Calculated properties

| crystal | system | functional | remark | energy asymmetry between the polar states, E(Pup) − E(P_down) [J/m²] | top-electrode voltage that equalises the energies of the two polarisation states (to first order) [V] |
|---|---|---|---|---|---|
| a shorted capacitor of polar (Pca21) ZrO2 (001) between Ti-ended TiN(111) electrodes | 8 cation planes thick, rock-salt TiN strained to fit the film, abrupt single-domain model, polarization counted from cubic fluorite, with 1/2 O added for each outermost cation at its top interface | r²SCAN+rVV10 | not checked against measurements | -0.05 | 0.06 |